| Formula | Symmetry | System | Functional | Remark | Formation enthalpy [eV per atom] |
|---|---|---|---|---|---|
| Sn$_3$S$_5$Se | #156 | - | PBE+D3(BJ) | - | -0.50 |
| GaAlO$_3$ | #155 | - | DFT-LDA | doubtful: it includes the strain energy of another functional's geometry | -2.73 |
| GeSiN$_2$O | #9 | - | r2SCAN+D3(BJ) | doubtful: it includes the strain energy of another functional's geometry | -1.30 |
| ZrTiSe$_4$ | #59 | - | AM05 | doubtful: it includes the strain energy of another functional's geometry | -1.07 |
| CdZn$_4$SeTe$_4$ | #166 | - | MACE-MPA-0 (machine-learned potential) | - | -0.25 |
| LuScTa$_2$O$_8$ | #3 | - | r²SCAN | doubtful: it includes the strain energy of another functional's geometry | -3.56 |
| Hg2Cd2S3Se | P3m1 | - | GGA-PBE | doubtful | -0.38 |
| Cu$_4$SnSiO$_8$ | #10 | - | GGA-PBE | - | -1.02 |
| LiAsSe2 | P4/mmm | - | PET-OMAD-S (machine-learned potential) | - | -0.48 |
| Ga2In3As5 | R3m | - | r2SCAN+D3(BJ) | - | -0.37 |
| InSbPAs | #25 | - | PBEsol+D3(BJ) | doubtful: it includes the strain energy of another functional's geometry | -0.01 |
| Sr$_2$HfTiO$_6$ | #87 | - | revTPSS | doubtful: it includes the strain energy of another functional's geometry | -3.29 |
| SnReSe$_4$ | #164 | - | PBE+D3(BJ) | - | -0.06 |
| CdCuF3 | P2/m | - | GGA-PBE | - | -1.62 |
| NbWCr$_2$N$_2$ | #129 | P4/nmm configuration, 0% heteroatomic pairs | GGA-PBEsol | doubtful: it includes the strain energy of another functional's geometry | -0.59 |
| PdAu3In | P3m1 | - | GGA-PBE | - | -0.09 |